Simulation summary

Task: estimate the LDA result for a 2D slab of B$_{2}$CTe (double layer, interlayer rotation 180°, B–B eclipsed across the interface).
Answer: density of electronic states g(E) within roughly 0.2 eV on either side of the Fermi level 0.218 states/eV per atom

Task: estimate the PET-OMat-S (machine-learned potential) result for a sheet of TaS2 (remark: doubtful: it includes the strain energy of another functional's geometry).
Answer: formation energy per atom -1.06 eV/atom

Task: estimate the PET-OMAD-S (machine-learned potential) result for PbMgSe$_{2}$ [#186].
Answer: formation energy per atom -0.72 eV/atom

Q: What does PET-OMat-S (machine-learned potential) give for ScAlIn2N4 [P2/m] (1 + 1 superlattice)?
A: The formation energy per atom is -0.55 eV/atom.

Q: What does PBEsol+D3(BJ) give for a 2D slab of thallium(I) oxide (bilayer, 0° twist, Tl atop Tl) (remark: doubtful)?
A: The work function is 4.54 eV.

Q: What does SCAN give for ordered Ta$_{0.5}$Nb$_{0.5}$N [#187]?
A: The density of electronic states g(E) within roughly 0.4 eV on either side of the Fermi level is 0.078 states/eV per atom.

Q: What does HSE06 give for a 2D slab of NiClBr (2L, θ = 180°, Cl atop Ni)?
A: The magnetic moment is 0.67 μ_B/atom.

Q: What does rev-vdW-DF2 give for a sheet of Ge2SbBiSe5?
A: The formation energy per atom is -0.26 eV/atom.